Crystal	System	Theory	Remark	E_CBM - E(0/2−) [eV]
O at an interstitial site in amorphous InGaZnO4 formed by cooling at 3 K/ps	site-averaged value	r2SCAN	a learned potential made the glass; not checked against measurements, and a related check on crystals missed; the RPA puts such levels lower in energy	0.78